| Crystal | Space group | Case | Method | Remark | Result |
|---|---|---|---|---|---|
| bare monoclinic HfO2(-111) | - | F atom (in F5W; bonded to W; 1.9 Å above the adsorbate-free surface's top heavy atom; one of 2 alike) of the adsorbed product of the step WF6 → WF5* + F*, coverage 0.76 per nm² | HSE06 ΔSCF on r²SCAN+rVV10 geometries | not checked against measurements; the product may have lower forms; less sure, as electrons probably drifted into a level that the hole pulls down | ΔBE(F 1s) vs. F bonded to W in WF6(g) -2.85 eV |
| α-aluminum(III) oxide | R-3c | F dopant on an O site adjacent to a La dopant on an Al site (F_{O}–La_{Al}), charge -1, atom: F with 2 Al at 1.81 to 2.03 Å, 4 O at 2.17 to 2.29 Å and 1 La at 2.33 Å, part of the defect | PBEsol ΔSCF on r²SCAN geometries | such values missed their lab check, which had only other elements | F 1s core-level shift with respect to F_O in the +1 charge state -3.71 eV |
| bare anatase TiO2(101) | - | F atom (bonded to B, and to Ti of the surface) of intact adsorbed BF3, coverage 0.86 per nm² | PBEsol ΔSCF on r²SCAN+rVV10 geometries | not checked against measurements | ΔBE(F 1s) vs. F bonded to B in BF3(g) -3.84 eV |